Calculated properties

Formula; Space group; Functional; Computed direct gap E_g,dir [eV]; Directional harmonic mean hole mass ⟨1/m_h*⟩⁻¹ [m_e]
Al6 S1 Se5; P3m1; HSE06+D3; 3.172; 0.583